With DFT (r2SCAN), we obtain for an As-for-O substitution in α-aluminum(III) oxide in R-3c a QTAIM charge of the As atom with the defect in the +4 charge state of 1.09 e and a QTAIM charge of the As atom with the defect in the +3 charge state of 0.44 e. With r2SCAN+rVV10, we obtain for As on Se's site in MgZnSe2 in P-4m2 (an ordered alloy) (remark: this charge state isn't settled) a QTAIM charge of the As atom with the defect in the +1 charge state of -0.79 e. With r2SCAN+rVV10, we obtain for a neutral As atom on N's site in GaN(0001) with adsorbed H (3/4 ML H, 1.05 nm² supercell) (remark: includes a rearrangement of the surface) a Bader atomic charge of As in the fourth atomic layer from the surface of -1.08 e.